Calculated properties

According to r²SCAN, the hafnium cobalt arsenide Hf₂CoAs in P2₁/m has a heat of formation of -0.76 eV atom⁻¹.